Si$_{3}$GeSn$_{2}$ [P3m1], Si$_\text{i}^{×}$ center, 24-atom cell
functional: DFT-LDA
average DOS within approximately ±0.4 eV of the Fermi level: 0.200 states/eV per atom

NbTiBa$_{2}$O$_{6}$ [P4/mmm], v$_\text{Ba}^{×}$ center, 30-atom cell
functional: DFT (PBE)
average DOS within approximately ±0.4 eV of the Fermi level: 0.117 states/eV per atom

NbWSSe3 [P3m1]
functional: r2SCAN+rVV10
average DOS within approximately ±0.4 eV of the Fermi level: 0.369 states/eV per atom

Ga$_{2}$NAs [P3m1], C$_\text{N}$ center, 25% C
functional: r2SCAN meta-GGA
average DOS within approximately ±0.4 eV of the Fermi level: 0.117 states/eV per atom

AuCa$_{3}$N [Pm-3m], C$_\text{N}$ center, 25% C
functional: AM05
average DOS within approximately ±0.4 eV of the Fermi level: 0.541 states/eV per atom

WGeSi [Cm], v$_\text{W}^{×}$ center (next to 8 Ge and 2 Si), 36-atom cell
functional: DFT-LDA
average DOS within approximately ±0.4 eV of the Fermi level: 0.193 states/eV per atom

InLa$_{3}$C [Pm-3m], v$_\text{C}^{×}$ center, 40-atom cell
functional: revPBE
average DOS within approximately ±0.4 eV of the Fermi level: 0.760 states/eV per atom

Pt$_{3}$PdGe$_{4}$ [Pm]
functional: r2SCAN+rVV10
average DOS within approximately ±0.4 eV of the Fermi level: 0.250 states/eV per atom

nickel trialuminide [R-3m], Cd$_\text{Al}$ center (3-fold site), 3.7% Cd
functional: vdW-DF-cx
average DOS within approximately ±0.4 eV of the Fermi level: 0.354 states/eV per atom

silver(II) oxide [P4$_{2}$/mmc], H$_\text{i}^{×}$ center, 32-atom cell
functional: PBE+D4
average DOS within approximately ±0.4 eV of the Fermi level: 0.482 states/eV per atom

ScRh3B [Pm-3m]
functional: r2SCAN meta-GGA
average DOS within approximately ±0.4 eV of the Fermi level: 0.504 states/eV per atom

RuVN [I-4m2], O$_\text{N}$ center (next to 2 Ru and 4 V), 1 in 10
functional: r2SCAN meta-GGA
average DOS within approximately ±0.4 eV of the Fermi level: 0.732 states/eV per atom

Al$_{4}$CuTi [Cmmm]
functional: DFT (PBE)
average DOS within approximately ±0.4 eV of the Fermi level: 0.467 states/eV per atom

antifluorite potassium hexabromoosmate, S$_\text{Br}$ center, 1 in 24
functional: DFT (PBEsol)
average DOS within approximately ±0.4 eV of the Fermi level: 0.440 states/eV per atom
spin polarization P close to the Fermi level: -53.17 %
total magnetization of the cell: 4.997 μ_B
highest spin magnetic moment among all atomic sites: 1.393 μ_B

Al3V3N8 [P-6], C substituting for N (next to 3 V), 6.25% C
functional: DFT (PBEsol)
remark: doubtful: the average over energy may be far from the value at the Fermi level itself, and can even change the other way
average DOS within approximately ±0.4 eV of the Fermi level: 0.114 states/eV per atom

ZrN [P63/mmc], neutral Zr vacancy, 36-atom cell
functional: DFT (PBEsol)
average DOS within approximately ±0.4 eV of the Fermi level: 0.274 states/eV per atom

PdPtSi$_{2}$ [Pmn2$_{1}$], Ga$_\text{Si}$ center (site 2 of 2), 25% Ga
functional: DFT-LDA
average DOS within approximately ±0.4 eV of the Fermi level: 0.233 states/eV per atom

Ag$_{2}$Pt$_{3}$ [C2/m], Cd$_\text{Ag}$ center, 25% Cd
functional: r2SCAN meta-GGA
average DOS within approximately ±0.4 eV of the Fermi level: 0.680 states/eV per atom

ScYB$_{4}$ [Immm]
functional: DFT (PBE)
average DOS within approximately ±0.4 eV of the Fermi level: 0.312 states/eV per atom

Si$_{3}$C [R-3m], P$_\text{Si}$ center (next to 3 C), 16.7% P
functional: r2SCAN meta-GGA
average DOS within approximately ±0.4 eV of the Fermi level: 0.178 states/eV per atom

In4SbAs3 [I-42m]
functional: DFT (PBE)
average DOS within approximately ±0.4 eV of the Fermi level: 0.426 states/eV per atom

B2 FeCo, Pd$_\text{Co}$ center, 6.25% Pd
functional: DFT (PBE)
average DOS within approximately ±0.4 eV of the Fermi level: 0.744 states/eV per atom
spin polarization P close to the Fermi level: -59.65 %
total magnetization of the cell: 71.45 μ_B
highest spin magnetic moment among all atomic sites: 2.796 μ_B

V$_{2}$ON [P4/mmm]
functional: DFT (PBEsol)
average DOS within approximately ±0.4 eV of the Fermi level: 0.905 states/eV per atom

CoPdO$_{2}$ delafossite, N$_\text{O}$ center, 25% N
functional: DFT (PBE)
remark: doubtful
average DOS within approximately ±0.4 eV of the Fermi level: 0.573 states/eV per atom
spin polarization P close to the Fermi level: -20.99 %

Cr3Si-type triniobium aluminide
functional: WC
average DOS within approximately ±0.4 eV of the Fermi level: 1.313 states/eV per atom

tantalum hemicarbide [Fd-3m]
functional: r2SCAN meta-GGA
average DOS within approximately ±0.4 eV of the Fermi level: 0.648 states/eV per atom

permingeatite (Cu$_{3}$SbSe$_{4}$), Si$_\text{Sb}$ center, 1 in 4
functional: DFT (PBE)
average DOS within approximately ±0.4 eV of the Fermi level: 0.411 states/eV per atom

L12 scandium trialuminide [Pm-3m], Ti$_\text{Sc}$ center, 6.25% Ti
functional: DFT-LDA
average DOS within approximately ±0.4 eV of the Fermi level: 0.335 states/eV per atom

SnWSe$_{4}$ [P-6m2], Nb$_\text{W}$ center, 1 in 4
functional: DFT-LDA
average DOS within approximately ±0.4 eV of the Fermi level: 0.361 states/eV per atom

AlZr$_{2}$C MAX phase
functional: PW91
average DOS within approximately ±0.4 eV of the Fermi level: 0.404 states/eV per atom

Sn$_{4}$S$_{4}$SeTe$_{3}$ [Cm], Se$_\text{Sn}^{×}$ center (next to 4 S, 1 Se and 1 Te), 24-atom cell
functional: DFT (PBE)
average DOS within approximately ±0.4 eV of the Fermi level: 0.227 states/eV per atom

ReMoWTiS$_{8}$ [Pmm2]
functional: DFT (PBE)
average DOS within approximately ±0.4 eV of the Fermi level: 0.183 states/eV per atom